crystal; space group; theory; energy of mixing from In2PSb and Al2PSb in the P-4m2 structure [meV/atom]
ordered Al0.5In0.5P0.5Sb0.5; Pmm2; PET-MAD-S 1.6 (machine-learned potential); 13.22